DFT results

c(4×4)β reconstruction of clean AlAs(001), reaction PH2C(CH3)3(g) → PHC(CH3)3* + H* (dissociative adsorption) at the two atoms of one dimer (bare As and bare As), middle dimer of its block, 1.28 nm² cell by r2SCAN+rVV10 (remark: other bonds change too) -> length of the new P-As bond in the product 2.40 Å, length of the new H-As bond in the product 1.52 Å
clean InAs(001) with the β2(2×4) reconstruction, reaction PH2C(CH3)3(g) → PHC(CH3)3* + H* (dissociative adsorption) at the two atoms of one dimer (bare As and bare As), top-layer dimer, 2.96 nm² cell by r2SCAN+rVV10 -> length of the new P-As bond in the product 2.32 Å, length of the new H-As bond in the product 1.51 Å